formula; space group; system; theory; result; measured
Hf₃Cu₄Ga₂; P6̄2m; -; PW91+SOC; D(E) averaged from about 0.2 eV below to about 0.2 eV above EF 0.510 states/eV per atom; -
ThCr2Si2-type barium iron arsenide; -; -; optB88-vdW; "D(E) averaged from about 0.2 eV below to about 0.2 eV above EF 0.907 states/eV per atom; max. atomic spin moment ms 1.918 Bohr magnetons"; ordered moment = 0.87 μB (for Fe)
WMo₂; Fmmm; +4.5% uniaxial strain along [001]; PBE; "D(E) averaged from about 0.2 eV below to about 0.2 eV above EF 0.580 states/eV per atom; Fermi-surface average of vF 7.403 10⁵ m/s"; -
TiAl₂; Fm3̄m; -; LDA; "D(E) averaged from about 0.2 eV below to about 0.2 eV above EF 0.651 states/eV per atom; Fermi-surface average of vF 4.342 10⁵ m/s"; -
Ta4NbC5; P-6m2; on the lattice of Ta4NbN5; PBE; D(E) averaged from about 0.2 eV below to about 0.2 eV above EF 0.714 states/eV per atom; -
CaBe2Ge2; P4/nmm; -; PBEsol; D(E) averaged from about 0.2 eV below to about 0.2 eV above EF 0.160 states/eV per atom; -
CuGaAl; F4̄3m; -; PBE; "D(E) averaged from about 0.2 eV below to about 0.2 eV above EF 0.281 states/eV per atom; Fermi-surface average of vF 11.67 10⁵ m/s; G_Hill 40.37 GPa; Young's modulus E in the Hill approximation 104.7 GPa; elastic constant C11 123.9 GPa; elastic constant C12 67.11 GPa"; -
RhIr₂; P3̄m1; on the lattice of RhCo2; r2SCAN; "D(E) averaged from about 0.2 eV below to about 0.2 eV above EF 0.773 states/eV per atom; Fermi-surface average of vF 7.675 10⁵ m/s"; -